Relaxed structures from a DFT study of the reaction ZnEt2 → ZnEt* + Et* (dissociative adsorption) on bare rutile TiO2(110)

They can include metastable forms and reference structures, such as a clean host or a free molecule. Learned potentials proposed many of the starting structures, and made any amorphous part.

A slab (C4H22O78Ti36Zn), relaxed in r2SCAN+rVV10 with the first 54 atoms held:
141
Lattice="10.9719 0 0 3.3121 10.4601 0 0 0 27.5" pbc="T T F"
H 0.693 0.504 6
H 3.074 2.247 6
H 5.455 3.991 6
H 7.835 5.734 6
H 10.216 7.477 6
H 12.597 9.221 6
H 6.201 1.511 6.433
O 2.484 1.582 6.391
O 4.865 3.325 6.391
H 8.581 3.255 6.433
H 10.962 4.998 6.433
O 7.245 5.068 6.391
H 2.371 6.741 6.433
O 9.626 6.812 6.391
H 4.751 8.485 6.433
O 12.007 8.555 6.391
H 7.132 10.228 6.433
O 3.415 10.299 6.391
O 6.676 0.872 7.001
O 9.057 2.615 7.001
O 11.438 4.358 7.001
O 2.846 6.102 7.001
O 5.227 7.845 7.001
O 7.608 9.588 7.001
Ti 0 0 8.27
Ti 5.486 0 8.27
O 9.032 0.152 8.27
O 4.321 1.591 8.27
Ti 2.381 1.743 8.27
Ti 7.867 1.743 8.27
O 11.413 1.895 8.27
O 6.701 3.335 8.27
Ti 4.761 3.487 8.27
Ti 10.247 3.487 8.27
O 2.821 3.639 8.27
O 9.082 5.078 8.27
Ti 1.656 5.23 8.27
Ti 7.142 5.23 8.27
O 5.202 5.382 8.27
O 11.463 6.821 8.27
Ti 4.037 6.973 8.27
Ti 9.523 6.973 8.27
O 7.583 7.125 8.27
O 2.871 8.565 8.27
Ti 6.417 8.717 8.27
Ti 11.903 8.717 8.27
O 9.963 8.869 8.27
O 5.252 10.308 8.27
O 6.676 0.872 9.538
O 9.057 2.615 9.538
O 11.438 4.358 9.538
O 2.846 6.102 9.538
O 5.227 7.845 9.538
O 7.608 9.588 9.538
O 2.401 1.725 10.303
O 4.792 3.478 10.307
O 7.163 5.217 10.315
O 9.536 6.952 10.307
O 11.93 8.703 10.303
O 3.337 10.443 10.31
Ti 3.616 2.586 11.449
Ti 10.744 7.804 11.45
O 8.644 0.687 11.539
Ti 1.23 0.835 11.473
O 11.029 2.433 11.54
O 2.435 4.179 11.54
Ti 6.003 4.332 11.496
Ti 8.359 6.056 11.495
O 9.575 9.41 11.541
Ti 13.132 9.552 11.472
O 4.743 1.027 11.562
O 7.121 2.77 11.568
O 9.504 4.515 11.568
O 4.812 5.924 11.557
O 11.882 6.257 11.561
O 7.193 7.668 11.555
O 3.292 8 11.569
O 5.674 9.745 11.569
Ti 6.705 0.837 11.669
Ti 9.09 2.579 11.667
Ti 11.473 4.326 11.668
Ti 2.878 6.072 11.688
Ti 5.259 7.812 11.693
Ti 7.638 9.555 11.689
O 2.401 1.735 12.841
O 4.759 3.481 12.836
O 9.537 6.988 12.835
O 11.918 8.706 12.841
O 7.151 5.232 12.867
O 3.33 10.448 12.852
O 6.704 0.837 13.521
O 9.094 2.572 13.506
O 11.477 4.328 13.519
O 2.865 6.077 13.535
O 5.252 7.825 13.538
O 7.637 9.566 13.537
Ti 2.404 1.724 14.634
Ti 4.776 3.47 14.628
Ti 9.541 6.961 14.627
Ti 11.924 8.696 14.634
Ti 7.16 5.204 14.714
Ti 3.333 10.446 14.652
O 11.462 1.842 14.941
O 6.685 3.333 14.88
O 9.111 5.103 14.86
O 9.08 0.097 14.956
O 4.314 1.613 14.951
Ti 7.878 1.708 14.962
Ti 10.287 3.473 14.959
O 2.864 3.575 14.973
Ti 1.679 5.213 15.016
O 5.243 5.316 14.964
O 11.455 6.843 14.952
Ti 4.055 6.959 15.02
O 7.646 7.069 14.984
O 2.863 8.587 14.965
Ti 6.44 8.698 15.024
O 10.023 8.82 14.972
O 5.244 10.331 14.968
Ti 8.819 10.439 15.018
O 6.705 0.878 16.07
O 9.05 2.637 16.051
O 11.435 4.339 16.067
O 2.862 6.083 16.081
O 5.249 7.823 16.084
O 7.63 9.577 16.085
H 7.95 5.084 16.789
H 6.45 4.23 17.281
H 10.112 0.539 17.423
C 7.378 4.684 17.646
H 11.337 1.763 17.752
C 10.624 1.083 18.227
Zn 8.556 3.19 18.175
H 6.424 6.581 18.199
C 7.078 5.815 18.626
H 0.227 0.35 18.801
H 7.994 6.309 18.956
C 9.617 1.843 19.097
H 6.584 5.428 19.52
H 8.925 1.137 19.568
H 10.144 2.331 19.923

A slab (C4H22O78Ti36Zn), relaxed in r2SCAN+rVV10 with the first 54 atoms held:
141
Lattice="10.9719 0 0 3.3121 10.4601 0 0 0 27.5" pbc="T T F"
H 0.693 0.504 6
H 3.074 2.247 6
H 5.455 3.991 6
H 7.835 5.734 6
H 10.216 7.477 6
H 12.597 9.221 6
H 6.201 1.511 6.433
O 2.484 1.582 6.391
O 4.865 3.325 6.391
H 8.581 3.255 6.433
H 10.962 4.998 6.433
O 7.245 5.068 6.391
H 2.371 6.741 6.433
O 9.626 6.812 6.391
H 4.751 8.485 6.433
O 12.007 8.555 6.391
H 7.132 10.228 6.433
O 3.415 10.299 6.391
O 6.676 0.872 7.001
O 9.057 2.615 7.001
O 11.438 4.358 7.001
O 2.846 6.102 7.001
O 5.227 7.845 7.001
O 7.608 9.588 7.001
Ti 0 0 8.27
Ti 5.486 0 8.27
O 9.032 0.152 8.27
O 4.321 1.591 8.27
Ti 2.381 1.743 8.27
Ti 7.867 1.743 8.27
O 11.413 1.895 8.27
O 6.701 3.335 8.27
Ti 4.761 3.487 8.27
Ti 10.247 3.487 8.27
O 2.821 3.639 8.27
O 9.082 5.078 8.27
Ti 1.656 5.23 8.27
Ti 7.142 5.23 8.27
O 5.202 5.382 8.27
O 11.463 6.821 8.27
Ti 4.037 6.973 8.27
Ti 9.523 6.973 8.27
O 7.583 7.125 8.27
O 2.871 8.565 8.27
Ti 6.417 8.717 8.27
Ti 11.903 8.717 8.27
O 9.963 8.869 8.27
O 5.252 10.308 8.27
O 6.676 0.872 9.538
O 9.057 2.615 9.538
O 11.438 4.358 9.538
O 2.846 6.102 9.538
O 5.227 7.845 9.538
O 7.608 9.588 9.538
O 2.404 1.729 10.307
O 4.783 3.472 10.307
O 7.164 5.218 10.306
O 9.548 6.967 10.31
O 11.92 8.703 10.313
O 3.33 10.444 10.307
O 8.643 0.697 11.549
Ti 1.193 0.876 11.462
O 11.022 2.434 11.537
Ti 3.577 2.623 11.47
O 2.435 4.178 11.537
Ti 5.964 4.368 11.463
O 4.815 5.924 11.539
Ti 8.347 6.117 11.469
O 7.192 7.668 11.549
Ti 10.721 7.855 11.493
Ti 13.091 9.592 11.477
O 4.74 1.03 11.568
O 7.122 2.775 11.567
O 9.5 4.516 11.563
O 11.883 6.261 11.572
O 3.29 8.002 11.568
O 9.573 9.412 11.558
O 5.669 9.745 11.567
Ti 6.682 0.874 11.689
Ti 9.063 2.617 11.683
Ti 11.443 4.357 11.669
Ti 2.856 6.104 11.663
Ti 5.234 7.847 11.689
Ti 7.612 9.592 11.688
O 0.015 0.002 12.843
O 2.393 1.737 12.846
O 4.777 3.481 12.846
O 7.15 5.226 12.844
O 9.522 6.967 12.845
O 11.918 8.729 12.855
O 6.699 0.864 13.532
O 9.084 2.6 13.533
O 11.464 4.314 13.51
O 2.889 6.065 13.514
O 5.248 7.817 13.534
O 7.618 9.575 13.532
Ti 2.399 1.726 14.642
Ti 4.787 3.468 14.641
Ti 7.158 5.223 14.638
Ti 3.332 10.444 14.638
Ti 9.554 6.949 14.657
Ti 11.916 8.705 14.673
O 11.467 6.831 14.835
O 9.065 5.093 14.941
Ti 1.698 5.212 14.94
O 2.878 8.592 14.926
O 10.004 8.81 14.929
O 9.092 0.105 14.971
O 4.313 1.616 14.963
Ti 7.887 1.728 15.019
O 11.469 1.846 14.977
O 6.692 3.358 14.96
Ti 10.263 3.465 15
O 2.871 3.583 14.962
O 5.244 5.322 14.979
Ti 4.061 6.96 15.013
O 7.625 7.065 14.967
Ti 6.442 8.698 15.02
O 5.245 10.333 14.96
Ti 8.815 10.445 15.012
O 6.701 0.847 16.079
O 9.082 2.609 16.079
O 11.447 4.394 16.059
O 2.822 6.104 16.063
O 5.238 7.83 16.081
O 7.633 9.569 16.08
H 12.373 8.066 16.895
H 9.973 6.894 16.977
H 10.998 9.178 17.278
C 11.55 8.284 17.595
C 10.664 7.061 17.828
Zn 11.66 5.394 18.142
H 2.653 3.903 18.186
H 1.203 2.993 18.547
H 12.075 8.563 18.513
H 9.987 7.27 18.662
C 1.747 3.91 18.806
C 2.122 3.908 20.288
H 2.753 3.054 20.555
H 2.671 4.81 20.568
H 1.236 3.864 20.926

A slab (C4H22O78Ti36Zn), relaxed in r2SCAN+rVV10 with the first 54 atoms held:
141
Lattice="10.9719 0 0 3.3121 10.4601 0 0 0 27.5" pbc="T T F"
H 0.693 0.504 6
H 3.074 2.247 6
H 5.455 3.991 6
H 7.835 5.734 6
H 10.216 7.477 6
H 12.597 9.221 6
H 6.201 1.511 6.433
O 2.484 1.582 6.391
O 4.865 3.325 6.391
H 8.581 3.255 6.433
H 10.962 4.998 6.433
O 7.245 5.068 6.391
H 2.371 6.741 6.433
O 9.626 6.812 6.391
H 4.751 8.485 6.433
O 12.007 8.555 6.391
H 7.132 10.228 6.433
O 3.415 10.298 6.391
O 6.676 0.872 7.001
O 9.057 2.615 7.001
O 11.438 4.358 7.001
O 2.846 6.102 7.001
O 5.227 7.845 7.001
O 7.608 9.588 7.001
Ti 0 0 8.27
Ti 5.486 0 8.27
O 9.032 0.152 8.27
O 4.321 1.591 8.27
Ti 2.381 1.743 8.27
Ti 7.867 1.743 8.27
O 11.413 1.895 8.27
O 6.701 3.335 8.27
Ti 4.761 3.487 8.27
Ti 10.247 3.487 8.27
O 2.822 3.639 8.27
O 9.082 5.078 8.27
Ti 1.656 5.23 8.27
Ti 7.142 5.23 8.27
O 5.202 5.382 8.27
O 11.463 6.821 8.27
Ti 4.037 6.973 8.27
Ti 9.523 6.973 8.27
O 7.583 7.125 8.27
O 2.871 8.565 8.27
Ti 6.417 8.717 8.27
Ti 11.903 8.717 8.27
O 9.964 8.869 8.27
O 5.252 10.308 8.27
O 6.676 0.872 9.538
O 9.057 2.615 9.538
O 11.438 4.358 9.538
O 2.846 6.102 9.538
O 5.227 7.845 9.538
O 7.608 9.588 9.538
O 2.4 1.726 10.304
O 4.791 3.48 10.307
O 7.163 5.219 10.314
O 9.536 6.954 10.307
O 11.928 8.704 10.304
O 3.335 10.444 10.31
Ti 3.615 2.588 11.449
O 8.643 0.69 11.541
Ti 1.227 0.841 11.473
O 11.028 2.435 11.539
O 2.434 4.181 11.541
Ti 5.999 4.339 11.495
Ti 8.357 6.062 11.495
Ti 10.744 7.805 11.451
O 9.574 9.412 11.541
Ti 13.128 9.557 11.473
O 4.741 1.029 11.562
O 7.12 2.773 11.568
O 9.504 4.518 11.569
O 4.811 5.925 11.557
O 11.88 6.258 11.562
O 7.192 7.67 11.555
O 3.29 8.001 11.569
O 5.673 9.747 11.57
Ti 6.704 0.841 11.669
Ti 9.086 2.586 11.67
Ti 11.471 4.327 11.671
Ti 2.877 6.074 11.688
Ti 5.255 7.82 11.693
Ti 7.639 9.557 11.689
O 2.397 1.738 12.842
O 4.759 3.482 12.836
O 9.536 6.99 12.836
O 11.917 8.706 12.841
O 7.151 5.234 12.865
O 3.329 10.451 12.852
O 6.701 0.841 13.521
O 9.095 2.577 13.508
O 11.477 4.324 13.521
O 2.862 6.081 13.535
O 5.25 7.828 13.538
O 7.638 9.567 13.537
Ti 2.403 1.725 14.635
Ti 4.776 3.47 14.628
Ti 9.541 6.961 14.629
Ti 11.923 8.698 14.634
Ti 7.154 5.21 14.712
Ti 3.328 10.448 14.652
O 9.077 0.101 14.941
O 6.684 3.335 14.882
O 9.111 5.105 14.861
O 4.313 1.613 14.952
Ti 7.878 1.712 14.962
O 11.461 1.841 14.96
Ti 10.284 3.478 14.967
O 2.864 3.577 14.973
Ti 1.681 5.214 15.016
O 5.241 5.32 14.958
O 11.455 6.844 14.952
Ti 4.054 6.963 15.02
O 7.645 7.071 14.984
O 2.861 8.591 14.969
Ti 6.438 8.702 15.022
O 10.024 8.822 14.975
O 5.244 10.332 14.963
Ti 8.819 10.44 15.019
O 6.706 0.88 16.071
O 9.047 2.638 16.057
O 11.436 4.345 16.069
O 2.865 6.082 16.082
O 5.249 7.826 16.083
O 7.63 9.578 16.084
H 7.921 5.023 16.747
H 6.378 4.288 17.299
H 10.638 0.983 17.471
C 7.341 4.693 17.628
H 9.13 0.112 17.743
H 6.532 6.669 18.126
C 9.956 0.62 18.249
Zn 8.456 3.158 18.177
C 7.139 5.875 18.571
H 13.811 10.329 18.832
H 8.092 6.317 18.868
C 9.452 1.777 19.117
H 6.635 5.555 19.485
H 10.298 2.259 19.618
H 8.82 1.383 19.92

A slab (C4H22O78Ti36Zn), relaxed in r2SCAN+rVV10 with the first 54 atoms held:
141
Lattice="10.9719 0 0 3.3121 10.4601 0 0 0 27.5" pbc="T T F"
H 0.693 0.504 6
H 3.074 2.247 6
H 5.455 3.991 6
H 7.835 5.734 6
H 10.216 7.477 6
H 12.597 9.221 6
H 6.201 1.511 6.433
O 2.484 1.582 6.391
O 4.865 3.325 6.391
H 8.581 3.255 6.433
H 10.962 4.998 6.433
O 7.245 5.068 6.391
H 2.371 6.741 6.433
O 9.626 6.812 6.391
H 4.751 8.485 6.433
O 12.007 8.555 6.391
H 7.132 10.228 6.433
O 3.415 10.299 6.391
O 6.676 0.872 7.001
O 9.057 2.615 7.001
O 11.438 4.358 7.001
O 2.846 6.102 7.001
O 5.227 7.845 7.001
O 7.608 9.588 7.001
Ti 0 0 8.27
Ti 5.486 0 8.27
O 9.032 0.152 8.27
O 4.321 1.591 8.27
Ti 2.381 1.743 8.27
Ti 7.867 1.743 8.27
O 11.413 1.895 8.27
O 6.701 3.335 8.27
Ti 4.761 3.487 8.27
Ti 10.247 3.487 8.27
O 2.821 3.639 8.27
O 9.082 5.078 8.27
Ti 1.656 5.23 8.27
Ti 7.142 5.23 8.27
O 5.202 5.382 8.27
O 11.463 6.821 8.27
Ti 4.037 6.973 8.27
Ti 9.523 6.973 8.27
O 7.583 7.125 8.27
O 2.871 8.565 8.27
Ti 6.417 8.717 8.27
Ti 11.903 8.717 8.27
O 9.963 8.869 8.27
O 5.252 10.308 8.27
O 6.676 0.872 9.538
O 9.057 2.615 9.538
O 11.438 4.358 9.538
O 2.846 6.102 9.538
O 5.227 7.845 9.538
O 7.608 9.588 9.538
O 2.407 1.727 10.301
O 4.788 3.477 10.299
O 7.161 5.22 10.295
O 9.535 6.958 10.295
O 11.925 8.704 10.298
O 3.337 10.443 10.308
Ti 3.638 2.624 11.426
Ti 10.681 7.823 11.414
O 8.647 0.695 11.54
Ti 1.224 0.871 11.47
O 11.026 2.437 11.524
O 2.426 4.182 11.543
Ti 13.122 9.548 11.463
O 4.748 1.029 11.576
Ti 9.069 2.58 11.596
O 7.135 2.757 11.561
Ti 6.03 4.403 11.563
Ti 11.454 4.364 11.569
O 9.516 4.507 11.554
O 4.794 5.928 11.564
Ti 8.285 6.041 11.57
O 11.878 6.248 11.551
O 7.189 7.685 11.557
O 3.288 8.002 11.573
O 9.576 9.417 11.552
O 5.672 9.747 11.575
Ti 6.695 0.864 11.701
Ti 2.86 6.078 11.709
Ti 5.25 7.829 11.688
Ti 7.622 9.576 11.682
O 0.007 0.004 12.841
O 4.775 3.465 12.837
O 7.155 5.225 12.805
O 9.542 6.984 12.834
O 11.923 8.705 12.844
O 2.38 1.74 12.854
O 9.088 2.583 13.51
O 11.462 4.341 13.505
O 5.239 7.825 13.539
O 7.644 9.574 13.542
O 6.73 0.859 13.554
O 2.834 6.078 13.553
Ti 2.402 1.74 14.643
Ti 4.81 3.454 14.624
Ti 9.518 6.995 14.619
Ti 11.93 8.678 14.626
Ti 3.333 10.444 14.627
Ti 10.201 3.596 14.702
O 6.7 3.335 14.943
O 9.091 5.121 14.92
O 5.202 5.311 14.941
O 5.239 10.316 14.942
O 9.088 0.091 14.986
O 4.317 1.608 14.952
Ti 7.89 1.707 15.033
O 11.454 1.828 15.012
O 2.871 3.584 14.952
O 11.442 6.834 14.972
Ti 4.045 6.959 15.015
O 7.658 7.11 14.998
O 2.866 8.581 14.965
Ti 6.427 8.71 15.007
O 10.022 8.828 14.968
Ti 8.807 10.441 15.02
Ti 1.673 5.195 15.05
Ti 7.106 5.237 15.17
O 6.71 0.869 16.097
O 9.157 2.617 16.083
O 11.412 4.25 16.057
O 2.85 6.072 16.101
O 5.25 7.808 16.079
O 7.617 9.591 16.086
H 2.484 1.02 17.163
Zn 10.757 2.526 17.171
C 7.005 5.105 17.237
H 2.733 2.756 17.496
H 5.928 3.229 17.473
H 4.894 4.681 17.518
H 7.987 4.702 17.518
H 6.945 6.149 17.565
C 5.868 4.271 17.805
C 2.414 1.803 17.929
C 1.004 1.89 18.521
H 3.164 1.528 18.677
H 0.688 0.923 18.918
H 5.887 4.249 18.9
H 0.985 2.595 19.356

A slab (C4H22O78Ti36Zn), relaxed in r2SCAN+rVV10 with the first 54 atoms held:
141
Lattice="10.9719 0 0 3.3121 10.4601 0 0 0 27.5" pbc="T T F"
H 0.693 0.504 6
H 3.074 2.247 6
H 5.455 3.991 6
H 7.835 5.734 6
H 10.216 7.477 6
H 12.597 9.221 6
H 6.201 1.511 6.433
O 2.484 1.582 6.391
O 4.865 3.325 6.391
H 8.581 3.255 6.433
H 10.962 4.998 6.433
O 7.245 5.068 6.391
H 2.371 6.741 6.433
O 9.626 6.812 6.391
H 4.751 8.485 6.433
O 12.007 8.555 6.391
H 7.132 10.228 6.433
O 3.415 10.299 6.391
O 6.676 0.872 7.001
O 9.057 2.615 7.001
O 11.438 4.358 7.001
O 2.846 6.102 7.001
O 5.227 7.845 7.001
O 7.608 9.588 7.001
Ti 0 0 8.27
Ti 5.486 0 8.27
O 9.032 0.152 8.27
O 4.321 1.591 8.27
Ti 2.381 1.743 8.27
Ti 7.867 1.743 8.27
O 11.413 1.895 8.27
O 6.701 3.335 8.27
Ti 4.761 3.487 8.27
Ti 10.247 3.487 8.27
O 2.821 3.639 8.27
O 9.082 5.078 8.27
Ti 1.656 5.23 8.27
Ti 7.142 5.23 8.27
O 5.202 5.382 8.27
O 11.463 6.821 8.27
Ti 4.037 6.973 8.27
Ti 9.523 6.973 8.27
O 7.583 7.125 8.27
O 2.871 8.565 8.27
Ti 6.417 8.717 8.27
Ti 11.903 8.717 8.27
O 9.963 8.869 8.27
O 5.252 10.308 8.27
O 6.676 0.872 9.538
O 9.057 2.615 9.538
O 11.438 4.358 9.538
O 2.846 6.102 9.538
O 5.227 7.845 9.538
O 7.608 9.588 9.538
O 2.405 1.725 10.298
O 4.793 3.479 10.297
O 7.161 5.219 10.297
O 9.535 6.957 10.294
O 11.931 8.708 10.3
O 3.334 10.44 10.311
Ti 3.638 2.624 11.415
Ti 10.683 7.826 11.409
O 8.648 0.696 11.544
Ti 1.217 0.869 11.469
O 11.024 2.434 11.524
O 2.428 4.183 11.538
Ti 13.125 9.547 11.477
O 4.748 1.029 11.572
Ti 9.069 2.578 11.57
O 7.136 2.758 11.561
Ti 6.03 4.404 11.569
Ti 11.454 4.366 11.595
O 9.516 4.507 11.555
O 4.795 5.928 11.563
Ti 8.287 6.04 11.567
O 11.879 6.248 11.553
O 7.188 7.684 11.557
O 3.288 8.001 11.578
O 9.576 9.416 11.55
O 5.671 9.746 11.576
Ti 6.694 0.866 11.707
Ti 2.862 6.074 11.703
Ti 5.252 7.831 11.687
Ti 7.622 9.576 11.682
O 2.386 1.747 12.836
O 4.77 3.467 12.839
O 7.156 5.226 12.807
O 9.543 6.986 12.831
O 11.921 8.7 12.841
O 0.013 0.006 12.86
O 9.085 2.587 13.502
O 11.468 4.335 13.512
O 5.238 7.823 13.54
O 7.644 9.573 13.541
O 6.718 0.86 13.552
O 2.836 6.066 13.554
Ti 2.408 1.732 14.615
Ti 4.808 3.457 14.627
Ti 9.522 6.993 14.615
Ti 11.933 8.676 14.622
Ti 10.168 3.569 14.702
Ti 3.329 10.451 14.656
O 6.695 3.337 14.944
O 9.095 5.122 14.913
O 5.257 10.328 14.939
O 9.079 0.092 14.957
O 4.317 1.608 14.957
Ti 7.903 1.718 15.037
O 11.471 1.84 15.014
O 2.869 3.576 14.981
Ti 1.688 5.203 15.044
O 5.204 5.314 14.952
O 11.445 6.829 14.967
Ti 4.058 6.97 15.011
O 7.661 7.11 14.995
O 2.866 8.581 14.961
Ti 6.442 8.719 15.006
O 10.027 8.826 14.968
Ti 8.823 10.448 15.024
Ti 7.109 5.239 15.169
O 6.718 0.868 16.101
O 9.166 2.625 16.051
O 11.418 4.263 16.089
O 2.85 6.078 16.096
O 5.252 7.819 16.078
O 7.627 9.589 16.086
Zn 11.014 2.724 17.178
C 7.041 5.114 17.238
H 4.018 10.172 17.166
H 6.021 3.214 17.511
H 4.946 4.636 17.541
H 8.036 4.738 17.509
H 13.245 10.423 17.459
H 6.961 6.16 17.558
C 5.933 4.257 17.828
C 14.239 10.454 17.916
C 11.225 1.365 18.528
H 3.299 9.65 18.658
H 5.961 4.257 18.923
H 1.255 1.388 18.961
H 10.524 1.581 19.338

A slab (C4H22O78Ti36Zn), relaxed in r2SCAN+rVV10 with the first 54 atoms held:
141
Lattice="10.9719 0 0 3.3121 10.4601 0 0 0 27.5" pbc="T T F"
H 0.693 0.504 6
H 3.074 2.247 6
H 5.455 3.991 6
H 7.835 5.734 6
H 10.216 7.477 6
H 12.597 9.221 6
H 6.201 1.511 6.433
O 2.484 1.582 6.391
O 4.865 3.325 6.391
H 8.581 3.255 6.433
H 10.962 4.998 6.433
O 7.245 5.068 6.391
H 2.371 6.741 6.433
O 9.626 6.812 6.391
H 4.751 8.485 6.433
O 12.007 8.555 6.391
H 7.132 10.228 6.433
O 3.415 10.299 6.391
O 6.676 0.872 7.001
O 9.057 2.615 7.001
O 11.438 4.358 7.001
O 2.846 6.102 7.001
O 5.227 7.845 7.001
O 7.608 9.588 7.001
Ti 0 0 8.27
Ti 5.486 0 8.27
O 9.032 0.152 8.27
O 4.321 1.591 8.27
Ti 2.381 1.743 8.27
Ti 7.867 1.743 8.27
O 11.413 1.895 8.27
O 6.701 3.335 8.27
Ti 4.761 3.487 8.27
Ti 10.247 3.487 8.27
O 2.821 3.639 8.27
O 9.082 5.078 8.27
Ti 1.656 5.23 8.27
Ti 7.142 5.23 8.27
O 5.202 5.382 8.27
O 11.463 6.821 8.27
Ti 4.037 6.973 8.27
Ti 9.523 6.973 8.27
O 7.583 7.125 8.27
O 2.871 8.565 8.27
Ti 6.417 8.717 8.27
Ti 11.903 8.717 8.27
O 9.963 8.869 8.27
O 5.252 10.308 8.27
O 6.676 0.872 9.538
O 9.057 2.615 9.538
O 11.438 4.358 9.538
O 2.846 6.102 9.538
O 5.227 7.845 9.538
O 7.608 9.588 9.538
O 2.407 1.727 10.301
O 4.788 3.477 10.299
O 7.161 5.219 10.296
O 9.535 6.958 10.296
O 11.925 8.704 10.298
O 3.337 10.443 10.308
Ti 3.637 2.624 11.426
Ti 10.681 7.823 11.414
O 8.647 0.695 11.539
Ti 1.225 0.87 11.47
O 11.026 2.437 11.524
O 2.427 4.182 11.543
Ti 13.122 9.549 11.463
O 4.749 1.029 11.576
Ti 9.072 2.58 11.596
O 7.135 2.758 11.562
Ti 6.031 4.401 11.563
Ti 11.456 4.366 11.568
O 9.516 4.507 11.555
O 4.794 5.928 11.564
Ti 8.285 6.04 11.57
O 11.878 6.248 11.552
O 7.189 7.685 11.557
O 3.287 8.001 11.573
O 9.576 9.416 11.551
O 5.672 9.747 11.575
Ti 6.696 0.865 11.701
Ti 2.862 6.078 11.709
Ti 5.252 7.829 11.687
Ti 7.623 9.576 11.681
O 0.007 0.004 12.841
O 4.775 3.465 12.837
O 7.155 5.225 12.805
O 9.542 6.985 12.834
O 11.923 8.705 12.843
O 2.381 1.741 12.854
O 9.089 2.583 13.51
O 11.463 4.341 13.503
O 5.238 7.825 13.539
O 7.644 9.574 13.542
O 6.729 0.858 13.554
O 2.835 6.078 13.554
Ti 2.403 1.74 14.643
Ti 4.811 3.455 14.624
Ti 9.519 6.996 14.619
Ti 11.932 8.678 14.625
Ti 3.333 10.444 14.627
Ti 10.205 3.597 14.701
O 6.701 3.335 14.942
O 9.092 5.122 14.919
O 5.203 5.312 14.941
O 5.239 10.316 14.943
O 9.089 0.091 14.987
O 4.318 1.608 14.952
Ti 7.894 1.709 15.033
O 11.456 1.829 15.012
O 2.872 3.584 14.953
O 11.443 6.834 14.971
Ti 4.048 6.961 15.013
O 7.659 7.11 14.998
O 2.867 8.581 14.965
Ti 6.43 8.713 15.007
O 10.023 8.828 14.969
Ti 8.811 10.443 15.019
Ti 1.677 5.197 15.05
Ti 7.108 5.237 15.168
O 6.713 0.87 16.097
O 9.158 2.618 16.083
O 11.413 4.252 16.056
O 2.852 6.073 16.101
O 5.252 7.809 16.078
O 7.62 9.591 16.085
H 2.466 0.994 17.18
Zn 10.758 2.536 17.171
C 7.008 5.104 17.235
H 2.734 2.733 17.478
H 5.944 3.222 17.477
H 4.899 4.667 17.514
H 7.992 4.708 17.518
H 6.941 6.149 17.561
C 5.875 4.265 17.805
C 2.407 1.792 17.932
C 1.001 1.906 18.528
H 3.158 1.527 18.682
H 0.674 0.951 18.942
H 5.892 4.249 18.9
H 0.994 2.628 19.348
